Calculated properties

| formula | symmetry | system | method | remark | result |
|---|---|---|---|---|---|
| In6Ga2As7Sb | Cm, no. 8 | neutral antimony on the indium site (Sb_In) (site 3 of 6), calculated in a cell of 48 atoms | r²SCAN+D3(BJ) | doubtful | net magnetic moment of the simulation cell (spin only) 0.444 μ_B; maximum local spin moment 0.062 μ_B |
| TiMn2Co6As6 | R-3, no. 148 | - | PBEsol+DMFT | - | maximum dynamically screened moment of a d shell in the paramagnetic state 3.526 μ_B; maximum instantaneous local moment of a d shell 3.684 μ_B |
| La4Pt3Ni | Pmm2, no. 25 | substitutional palladium impurity at the nickel site (Pd_Ni), 1 of 4 replaced | HSE06 | doubtful: it includes the strain energy of another functional's geometry | substitutional energy -1.4 eV |
| YBi3O4Se2 | Amm2, no. 38 | - | LDA | - | direction-averaged hole mass mh (harmonic mean) 0.481 m_0 |
| ordered Cd0.25Zn0.75Te | Cm, no. 8 | - | bond-order (force field) | - | V/N 29 A^3/atom |
| Mg4IrNiIn2 | P-6m2, no. 187 | - | PBEsol | - | elastic stiffness c33 126.3 GPa; elastic stiffness c44 26.10 GPa; isotropic Poisson ratio (VRH) 0.341 |
| Rb3KAu2Sb2 | Pm, no. 6 | - | HSE06 | - | calculated largest Eg near the Fermi energy 1.597 eV; calculated E_LUMO − E_HOMO 1.597 eV |
| NiAg2Al4 | I4mm, no. 107 | - | HSEsol | - | calculated bandgap 0.0 eV |
| Ag5InSn | P4/mmm, no. 123 | neutral vacancy on the tin sublattice (V_Sn), 28-atom cell, μi = μi(pure element) | LDA | doubtful: it includes the strain energy of another functional's geometry | formation energy E_f 1.9 eV |
| Cs2K2CdP2 | R-3m | (11-20) surface, 14.4 Å film | r2SCAN | - | IP 2.6 eV |
| Sr6Se2Te3S | Cm, no. 8 | - | PET-OMAD-S (machine-learned potential) | - | heat of formation -1.9 eV per atom |
| Hf4Nb3WC6 | P1, no. 1 | - | PBEsol | - | calculated bandgap 0.0 eV |